bare W(110), reaction [C5H7O2]* + MoOCl4 → Cl* + [C5H7O2]MoOCl3* at a full inhibitor layer of acetylacetone (enol) (bound by Hacac → C5H7O2* + ½ H2; 2.7 per nm²), 1.48 nm² cell, gas at 10 Pa | transition-state theory on rev-vdW-DF2//r2SCAN+rVV10 (remark: not checked against measurements; each molecule is taken to wait as the bound ion; from a constrained structure, not a true saddle; other bonds change too; the top may be a constrained point on the way into the layer; with estimated vibrations) | log10(k_rev/s⁻¹) at 400 °C 10.0
bare Cu(111), reaction CH3S* → CH3* + S* at a full inhibitor layer of methanethiol (bound by MeSH → CH3S* + ½ H2; 6.1 per nm²), 1.48 nm² cell | transition-state theory on r2SCAN+rVV10 (remark: this method missed its lab check on layers' densities and losses; other bonds change too; the products may lie far above their lowest places) | log10(k_rev/s⁻¹) at 250 °C 4.2
clean TiN(100), reaction MoOF4 → MoOF3* + F* at a full inhibitor layer of butanethiol (bound by BuSH → C4H9S* + ½ H2; 5.6 per nm²), less one molecule per cell,, surface cell area 1.78 nm², p = 10 Pa | transition-state theory on rev-vdW-DF2//r2SCAN+rVV10 (remark: not checked against measurements; from a constrained structure, not a true saddle; the inhibitors move aside, over an unknown barrier; the reference layer relaxed to a lower form; the top may be a constrained point on the way into the layer; with estimated vibrations) | log10(k_rev/s⁻¹) at 400 °C 5.6
bare (0001) face of ruthenium, reaction Hf(NO3)4 → HfN4O12* (with its ring open) at a full inhibitor layer of acetylacetone (enol) (bound by Hacac → C5H7O2* + ½ H2; 2.5 per nm²), less one molecule per cell,, surface cell area 1.57 nm², p = 10 Pa | transition-state theory on optB88-vdW//r2SCAN+rVV10 (remark: not checked against measurements; other bonds change too; with estimated vibrations) | log10(k_rev/s⁻¹) at 250 °C 0.4 | decadic logarithm of the reaction probability per incident molecule at 250 °C 0.0
amorphous Al2O3 with 7.2 OH per nm², reaction O-H* + HfCpCl3 → O-Hf(C5H5)Cl2* + HCl (HfCpCl3 = trichloro(cyclopentadienyl)hafnium), 1.11 nm² cell, gas at 10 Pa | transition-state theory on r2SCAN+rVV10 (remark: this method missed its lab check on sticking probabilities; a higher saddle may lie on the way; a lower path may exist; one patch of a glass that a learned potential made; other bonds change too; the slab has a lower form; with estimated vibrations) | log10(k_rev/s⁻¹) at 250 °C 10.2 | decadic logarithm of the reaction probability per incident molecule at 250 °C 0.0
amorphous HfO2 with 6.7 F per nm², reaction aniline → NHPh* + H* (by N-H scission), 1.19 nm² cell, gas at 10 Pa | transition-state theory on rev-vdW-DF2//r2SCAN+rVV10 (remark: this method missed its lab check on sticking probabilities; one patch of a glass that a learned potential made; the slab has a lower form; with estimated vibrations) | log10(k_rev/s⁻¹) at 250 °C 12.3
bare (110) face of molybdenum, reaction MoOF4 → MoOF3* + F* at a full inhibitor layer of aniline (bound by aniline → C6H6N* + ½ H2; 2.6 per nm²), surface cell area 1.54 nm², p = 10 Pa | transition-state theory on optB88-vdW//r2SCAN+rVV10 (remark: not checked against measurements; each molecule is taken to wait as the bound ion; the inhibitors move aside, over an unknown barrier; the top may be a constrained point on the way into the layer; with estimated vibrations) | log10(k_rev/s⁻¹) at 400 °C 5.1
disordered RuO2 layer on Ru(0001), with 3.8 OH per nm² (a model of ruthenium's native oxide), reaction O-H* + WF6 → O-WF5* + HF, 1.57 nm² cell, gas at 10 Pa | transition-state theory on optB88-vdW//r2SCAN+rVV10 (remark: r2SCAN+rVV10 missed its lab check on sticking probabilities; a lower path may exist; its electronic state is in doubt; one patch of a glass that a learned potential made; other bonds change too; with estimated vibrations) | log10(k_rev/s⁻¹) at 250 °C 11.8
amorphous Si3N4 with 4.3 NH2 and 4.3 NH per nm², reaction N-H* + Ru(EtCp)2 → N-Ru(EtCp)* + EtCpH (Ru(EtCp)2 = bis(ethylcyclopentadienyl)ruthenium) at a full inhibitor layer of 2,2,6,6-tetramethyl-3,5-heptanedione (enol) (bound by Hthd + NH2* → C11H19O2* + NH3; 1.7 per nm²), less one molecule per cell,, 1.16 nm² cell, gas at 10 Pa | transition-state theory on rev-vdW-DF2//r2SCAN+rVV10 (remark: not checked against measurements; its edge-sharing tetrahedra may be unusually reactive; one patch of a glass that a learned potential made; the reference layer relaxed to a lower form; the slab has a lower form; with estimated vibrations) | log10(k_rev/s⁻¹) at 250 °C 8.1 | activation energy from the local Arrhenius slope for gaseous product desorption at 250 °C 1.47 eV | base-10 logarithm of the product desorption rate constant in s⁻¹ at 250 °C 4.2
a-SiO2 slab with 4.1 surface OH per nm², reaction O-H* + HfCp(NMe2)3 → O-Hf(C5H5)(NMe2)2* + HNMe2 (HfCp(NMe2)3 = (cyclopentadienyl)tris(dimethylamido)hafnium), surface cell area 1.45 nm², p = 10 Pa | transition-state theory on rev-vdW-DF2//r2SCAN+rVV10 (remark: this method missed its lab check on sticking probabilities; one patch of a glass that a learned potential made; the slab has a lower form) | log10(k_rev/s⁻¹) at 250 °C 9.4 | decadic logarithm of the reaction probability per incident molecule at 250 °C 0.0
wz-CoO(0001) with 5.7 bridging OH nm⁻², as a model of the native oxide on cobalt, reaction HfCl4 → HfCl3* + Cl* at a full inhibitor layer of aniline (bound by aniline + OH* → C6H6N* + H2O; 3.6 per nm²), surface cell area 1.40 nm², p = 10 Pa | transition-state theory on optB88-vdW//r2SCAN+rVV10 (remark: not checked against measurements; from a constrained structure, not a true saddle; other bonds change too; the constraint may raise the top; this method nearly closes the oxide's gap; with estimated vibrations) | log10(k_rev/s⁻¹) at 250 °C 3.1
bare (111) face of platinum, reaction Hf(NMe2)4 → C8H23HfN4* + H* (by C-H scission; Hf(NMe2)4 = tetrakis(dimethylamido)hafnium) at a full inhibitor layer of ethanol (bound by EtOH → C2H5O* + ½ H2; 4.2 per nm²), surface cell area 1.67 nm², p = 10 Pa | transition-state theory on r2SCAN+rVV10 (remark: not checked against measurements; from a constrained structure, not a true saddle; the reference layer relaxed to a lower form; with estimated vibrations) | log10(k_rev/s⁻¹) at 250 °C 7.3 | decadic logarithm of the reaction probability per incident molecule at 250 °C -0.8
Cu2O(100) with 5.6 bridging OH per nm² (a model of copper's native oxide), reaction C3H9OSi* + H2 → C3H10OSi + H* at a full inhibitor layer of (dimethylamino)trimethylsilane (bound by SiMe3(NMe2) + H* → SiC3H9* + C2H7N; 2.8 per nm²), 1.43 nm² cell, gas at 10 Pa | transition-state theory on HSE06-D3(BJ)//r2SCAN+rVV10 (remark: r2SCAN+rVV10 missed its lab check on layers' densities and losses; a higher saddle may lie on the way) | log10(k_rev/s⁻¹) at 250 °C 10.8 | decadic logarithm of the reaction probability per incident molecule at 250 °C -11.2
hydroxylated monoclinic ZrO2 (-111) surface with a bridging OH density of 4.5 nm⁻², reaction MoCl5 → MoCl4* + Cl* at a full inhibitor layer of trimethoxy(propyl)silane (bound by Si(nPr)(OMe)3 + H* → SiC5H13O2* + CH4O; 2.3 per nm²), surface cell area 1.33 nm², p = 10 Pa | transition-state theory on HSE06-D3(BJ)//r2SCAN+rVV10 (remark: not checked against measurements; a higher saddle may lie on the way; a surface atom is drawn up, over an unknown barrier; from a constrained structure, not a true saddle; other bonds change too; with estimated vibrations) | log10(k_rev/s⁻¹) at 400 °C -4.4
amorphous Si2N2O with 1.7 NH2, 3.4 OH and 3.4 NH per nm², reaction O-H* + RuO4 → O-RuO3(OH)*, 1.18 nm² cell, gas at 10 Pa | transition-state theory on HSE06-D3(BJ)//r2SCAN+rVV10 (remark: r2SCAN+rVV10 missed its lab check on sticking probabilities; its edge-sharing tetrahedra may be unusually reactive; its electronic state is in doubt; one patch of a glass that a learned potential made; the slab has a lower form) | log10(k_rev/s⁻¹) at 250 °C 9.6
bare C54-TiSi2(001), reaction HfCl4 → HfCl3* + Cl* at a full inhibitor layer of butanal (bound by butanal → C4H7O* + H*; 3.8 per nm²), less one molecule per cell,, 1.57 nm² cell, gas at 10 Pa | transition-state theory on rev-vdW-DF2//r2SCAN+rVV10 (remark: not checked against measurements; other bonds change too; the inhibitors move aside, over an unknown barrier; the slab has a lower form; with estimated vibrations) | log10(k_rev/s⁻¹) at 250 °C 12.4 | log10 of the forward turnover frequency in s⁻¹ at 250 °C, neglecting the reverse reaction 4.1